Simulation summary

Compound; Method; Distance to the nearest W atom (at the easiest hop's saddle) [Å]; Height above the clean surface's outermost atom (at the easiest hop's saddle) [Å]; Bader charge (at the easiest hop's saddle) [e]; Magnitude of its Hirshfeld spin moment (at the easiest hop's saddle) [μB]
isolated Y adatom on W(110); r2SCAN+rVV10; 2.80; 2.37; 1.29; 0.00